First-principles data

* 4H-silicon carbide (P6_3mc, #186), H-N pair (H_i–N_i), 4H polytype, charge +1, Cs symmetry, local vibrational mode: the 2nd highest of 5, a bend or wag of H across its bond to C: r²SCAN deuterium isotopic shift Δν in the harmonic approximation (D substituted for the defect H) -380.6 1/cm, harmonic isotopic frequency ratio ω_H/ω_D (D substituted for the H atom of the defect) 1.330, change in harmonic vibrational frequency on ¹⁵N labelling of the ¹⁴N atom of the defect -3.7 1/cm, isotopic shift Δω in the harmonic approximation (¹³C relative to ¹²C at a site 1.09 Å from the H of the defect) -1.8 1/cm
* grain boundary diffusion of Ni in bcc W along the Σ3(111)[1-10] symmetric tilt boundary: RPBE (remark: the same calculation in r2SCAN missed its lab check) energy change on segregation from the lowest-energy site in bulk W (negative if energetically favourable) -1.69 eV
* a-Si3N4 with 4.3 NH2/nm² and 4.3 NH/nm², reaction HexSH → C6H13S* + H* (by S-H scission, opening one of the surface's Si-N bonds; HexSH = hexanethiol), cell footprint 1.16 nm²: HSE06-D3(BJ)//r2SCAN+rVV10 (remark: r2SCAN+rVV10 missed its lab check on barriers; its edge-sharing tetrahedra may be unusually reactive; one patch of a glass that a learned potential made; the slab has a lower form) activation energy from the adsorbed state 0.74 eV, E_TS − E(separated reactants) -0.28 eV
* monoclinic HfO2 (P21/c), La on Hf's site next to interstitial H, charge +1, spin 1/2, about C1 symmetry, nucleus: La with 7 O at 2.28 to 2.45 Å and 1 H at 2.85 Å, part of the defect, 2.34 Å from the atom with the most spin: PBEsol on HSE06 geometries (remark: the isotropic part lacks core polarization) ¹³⁹La isotropic hyperfine coupling constant 92.8 MHz, axial component T of the ¹³⁹La A-tensor (A∥ = a_iso + 2T) 47.0 MHz
* amorphous InGaZnO_x (In/Ga/Zn molar ratio 10/1/1), O atom (bonded to 4 In; 2.64 Å from the defect) at interstitial H (charge -1; as H on metal; nearest metals In at 1.8 Å, In at 1.8 Å, In at 3.2 Å, In at 3.3 Å and In at 3.5 Å): LAK on r2SCAN geometries (remark: such values missed their lab check; a learned potential made the glass; usually not the lowest form at this charge; includes a lasting rearrangement of the glass) ¹⁷O quadrupolar coupling constant C_Q 1.94 MHz
* AlN (aluminum nitride), Na incorporated on the Al sublattice (Na_Al), defect charge -2, conc. 1E20 cm-3, w/o free-carrier scattering, directional avg.: HSE06 (partly with r2SCAN force constants) + T-matrix and Boltzmann transport (remark: the same calculation in r2SCAN missed its lab check on dopants that give free carriers; the defect's scattering is probably a little low) phonon heat conductivity at a temperature of 200 K 276 W/(m·K), phonon heat conductivity at a temperature of 400 K 132 W/(m·K), phonon heat conductivity at a temperature of 600 K 90.1 W/(m·K)
* the reaction MoCl5* → MoCl4* + Cl* on Mo(110) precovered with 10.7 NH per nm², 1.12 nm² cell: rev-vdW-DF2 (remark: this method missed its lab check on clean surfaces' barriers; the barrier may be too high, as the path starts above the reactants' lowest state; the layer rearranges into a higher form than its reference, and a lower one may exist; the clean surface's value is doubtful) ΔE_TS relative to the clean surface (gas-phase reference for both) 4.52 eV
* [Ru(NH2OH)2(H2O)4]³⁺ in aqueous solution, octahedral, doublet, ligand bound by 1 O on N and 1 amine N, protonated at O on N and amine N; ligand, in any protonation state: hydroxylamine: ωB97M-V/SMD//B3LYP-D4 with no outer waters HOMO energy -10.354 eV, LUMO energy (may be a diffuse state) -1.472 eV, ΔE_solv (continuum model) -1830.8 kJ mol⁻¹, dipole moment (origin at the center of mass) 3.72 D
* TiI4* → TiI3* + I* on N/Ti-terminated TiN(100): RPBE//rev-vdW-DF2 (remark: an adsorbed state has a lower form, perhaps behind a barrier; DFT didn't follow the whole path) energy barrier for the surface reaction from the adsorbed initial state 0.19 eV
* amorphous SiO2 with 4.1 OH per nm², etch step (*O)2Si(OH)2 + H2O(g) → (*O)Si(OH)3 + *OH (H2O breaking the Si-O back bond, with a neighbouring group of the surface as the proton's relay; once the site has reacted with 1 H2O), at the Si that starts bonded to O at 1.61, O at 1.63, O at 1.63 and O at 1.63 Å, whose 1.63 Å bond breaks, 1.45 nm² cell: r2SCAN+rVV10 (remark: one patch of a glass that a learned potential made; one site of one small amorphous model; the surface is metastable, as it has a lower form; charges from the smooth valence density) QTAIM charge of the reacting Si atom in the transition state 3.24 e
* wurtzite-type AlN with scandium substituted on 27.1% of the cation sites, no applied stress, one SQS realization with cell contents Al35Sc13N48: PBEsol (remark: the same calculation in r2SCAN+rVV10 missed its lab check) thickness-mode electromechanical coupling coefficient kt² 18.4 %
* low-density amorphous InGaZnO4 (5.24 g/cm³), O atom (of a hydroxyl; neighbours Ga at 2.09 Å (which has 5 O), Ga at 2.10 Å (5 O), Zn at 2.15 Å (4 O); H at 0.968 Å; 0.97 Å from the defect) at interstitial H (charge +1; as a hydroxyl; nearest metals Ga at 2.4 Å, Ga at 2.5 Å, Ga at 2.5 Å, Ga at 2.6 Å and Zn at 2.8 Å): HSE06 ΔSCF on r2SCAN geometries (remark: a learned potential made the glass; without the cell's charged background, about 0.2 eV higher per unit of positive charge) O 1s core-level binding energy shift relative to the O average in the defect-free film 1.73 eV
* m-ZrO2 (P21/c), +3% biaxial strain relative to the polar phase's (001) plane, lowest-energy orientation for this phase: r2SCAN+rVV10 (remark: not checked against measurements) direction-averaged clamped-strain static permittivity 20.0, static permittivity normal to the film at fixed strain, with its long axis in the film's plane and its twofold axis in the film's plane 22.2, mean optical dielectric constant 4.86, ε_min^S (static, smallest principal value) 16.9, intermediate principal clamped static permittivity ε^S 21.0, largest principal static dielectric constant at fixed strain 22.2
* the gas-phase ion-pair formation e⁻ + SiCl3(NSi2H6) → SiCl3⁻ + NSi2H6⁺ (rearranged) + e⁻: B2GP-PLYP-D3(BJ)//ωB97X-D3(BJ) (remark: not checked against measurements) thermochemical reaction threshold ΔE(0 K) 7.87 eV
* wurtzite AlN with B on 16.7% of the cation sites, (0001) film at +2% biaxial strain, one quasi-random Al40B8N48 cell, uniform polarization reversal through the layered hexagonal structure: r2SCAN+rVV10 P_s along c (ΔP/2) 134.7 μC/cm², average anion displacement during polarization switching, measured against the cations 1.096 Å, effective charge of an anion over its travel -3.01 e
* wurtzite-type Al0.67Sc0.33N with gallium substituted on 33.3% of the cation sites, no applied stress, one SQS realization with cell contents Sc16Al16Ga16N48: r2SCAN+rVV10 average Z*_Born(Al) for directions perpendicular to c 2.66 e, Z*_33(Al), mean, with axis 3 along c 2.73 e, average Z*_Born(Ga) for directions perpendicular to c 2.67 e, Z*_33(Ga), mean, with axis 3 along c 2.82 e, average Z*_Born(Sc) for directions perpendicular to c 3.02 e, Z*_33(Sc), mean, with axis 3 along c 3.26 e
* wurtzite AlN with Sc on 25% of the cation sites, with the dopants filling whole columns along c, stress-free, Al36Sc12N48 cell, uniform polarization reversal through the layered hexagonal structure: HSE06 on r2SCAN+rVV10 geometries calculated energy band gap (at the transition state) 2.66 eV
* (100)-oriented anatase TiO2/GeO2 superlattice, 1 and 1 cation planes in turn, stress-free, space group P21/m, the ideal anatase cell's axes, single domain at 0 K and fixed strain: LDA (remark: the same calculation in r2SCAN+rVV10 missed its lab check) secant permittivity along the layer normal between ±1 MV/cm 18.4, induced polarization perpendicular to the layers at E = 1 MV/cm 1.54 μC/cm², capacitive energy density with an electric field of 1 MV/cm across the layers 0.77 J/cm³
* amorphous WO3 slab with a surface OH density of 4.1 per nm², modeling the native oxide on tungsten, reaction O-H* + Hf(MeCp)2Me(OMe) → O-Hf(MeCp)2Me* + MeOH (Hf(MeCp)2Me(OMe) = methoxo(methyl)bis(methylcyclopentadienyl)hafnium), in-plane cell area 1.46 nm², pressure of the gas 10 Pa: transition-state theory on optB88-vdW//r2SCAN+rVV10 (remark: not checked against measurements; an upper limit; one patch of a glass that a learned potential made) Arrhenius activation energy for desorption of the gaseous product at 250 °C 0.48 eV, log10 of the desorption rate constant of the gaseous product in s⁻¹ at 250 °C 12.7
* the gas-phase reaction Ru(Me-amd)2(CO)2 → Ru(Me-amd)(CO)2 + Me-amd, Me-amd: N,N'-dimethylacetamidinate: ωB97M-V//PBE0-D3(BJ) (remark: not checked against measurements; unsure, as CCSD(T) disagrees) reaction enthalpy Δ_rH at T = 298 K 296.8 kJ mol⁻¹
* rock-salt ZrN (Fm-3m), As on N's site next to a vacancy of N, in the lowest form on its migration path: PBEsol (remark: a rival form or path lies close; not checked against measurements) lowest principal value of the force dipole tensor (positive when it dilates the crystal) 21.4 eV, intermediate principal elastic dipole component (sign convention: positive = expansive) 26.1 eV, P_1 (elastic dipole principal values ordered P_1 ≥ P_2 ≥ P_3, positive for dilatation of the crystal) 26.1 eV
* amorphous In-Ga-Zn oxide (In:Ga:Zn = 1:3:6), Zn atom (bonded to 4 O at 1.94 to 2.05 Å), defect-free, quenched sample 4: LAK on r2SCAN geometries (remark: such values missed their lab check; a learned potential made the glass) C_Q(⁶⁷Zn) 17.4 MHz
* fluorinated α-Al2O3 (0001) surface with an F coverage of 10.2 nm⁻², reaction Al* + F* + SiI4(g) → AlI* + SiFI3(g) at a top Al atom (originally bonded to 3 F and 3 O), rebuilt surface structure, A_cell = 1.37 nm²: HSE06-D3(BJ)//r2SCAN+rVV10 (remark: not checked against measurements; the starting site has a lower form; the surface has many rebuilt forms, and lower ones may exist) energy of reaction for ligand uptake -0.37 eV
* gaseous HfCp2H, name: bis(cyclopentadienyl)hydridohafnium: ωB97M-V without VV10//ωB97X-D3(BJ) dipole moment 1.93 D
* the reaction C2H5* → C2H4* + H* on Si/Ti-terminated Ti5Si3(0001): rev-vdW-DF2 (remark: the program warned about an electronic state; the barrier may be too low, as DFT didn't follow the whole path) d_TS(C-H), breaking bond 1.83 Å, TS imaginary mode frequency with a frozen slab (absolute value) 610 1/cm, zero-point energy correction to the forward activation energy -0.17 eV
* Co(CO)3(NO) adsorbed on the Al/Co-terminated CoAl(110) surface: RPBE//rev-vdW-DF2 (remark: the same calculation in rev-vdW-DF2 missed its lab check; some starts fell apart, so it may be short-lived) surface binding energy of the adsorbate, E_b (negative if bound) -1.10 eV, ΔE_form, energy zero set by solid Co and CH4, H2O, NH3 and H2 gases 7.63 eV
* indium grain boundary diffusion in fcc copper at the Σ9 (221)[1-10] symmetric tilt GB: PBEsol (remark: the same calculation in r2SCAN missed its lab check) energy penalty for substitutional occupancy by In relative to its most stable state there 0.12 eV, relative energy of the substitutional In–vacancy pair on Cu sites, referenced to the most stable In state there 0.00 eV, excess energy of interstitial or interstitialcy In over the most favorable In state there 0.96 eV
* wurtzite beryllia, interstitial Cu (Cu_i): DD-RSH-CAM nearest-neighbour Cu–O distance, charge state +3 1.84 Å, nearest-neighbour Cu–O distance, charge state +2 1.86 Å, nearest-neighbour Cu–O distance, charge state +1 1.81 Å, nearest-neighbour Cu–O distance, charge state -1 1.83 Å
* solid Al2(C5H12N2)(Me)4, molecular solid crystallizing in P2/c, primitive cell containing 2 formula units: PBE0-D4//rev-vdW-DF2 (remark: the same calculation in rev-vdW-DF2 missed its lab check on differences between like compounds; melting and decomposition are ignored; this method overstates metal-organics' vapor pressures, on average over tenfold) log10 of the vapor pressure in Pa at 25 °C 0.4, log10 of the vapor pressure in Pa at 50 °C 1.6, log10 of the vapor pressure in Pa at 100 °C 3.6, log10 of the vapor pressure in Pa at 150 °C 5.0, sublimation point at 1 Torr 334 K
* Hf-substituted perovskite SrTiO3 (2 Hf on Ti sites per 8 formula units), one quasi-random cell, stress-free, space group Cmc21, pseudocubic axes a ≤ b ≤ c: LDA (remark: not checked against measurements; functionals give different space groups; omits the quantum motion that keeps real SrTiO3 non-polar; includes local shifts around the defects) average a-axis polar displacement of titanium atoms 0.000 Å, polar displacement parallel to b averaged over titanium sites 0.000 Å, polar displacement parallel to c averaged over titanium sites 0.096 Å
* hcp cobalt, diffusion of Co-site Ru via Co vacancies, path: the lowest for long-range travel: PBEsol (remark: a rival form or path lies close; the same calculation in RPBE missed its lab check) migration volume (positive if pressure raises the barrier) 1.8 Å3, dE_m/dε for in-plane biaxial strain, (001) plane (ε > 0 in tension) -27 meV/%, (∂E_m/∂ε)_min over orientations, uniaxial stress along [100], tension positive -43 meV/%, max. dE_m/dε over orientations (uniaxial stress ∥ [100], tensile ε > 0) 55 meV/%
* otherwise H-saturated Si(110), reaction GeH2(g) → GeH2* (addition to dangling bonds; the Ge atom bridges the two sites) at two bonded surface atoms (bare Si and bare Si), cell cross-section 1.25 nm² parallel to the surface: HSE06-D3(BJ)//r2SCAN+rVV10 with a ωB97M-V cluster correction (remark: not checked against measurements) ΔE_rxn from the separated reactants to the product -2.58 eV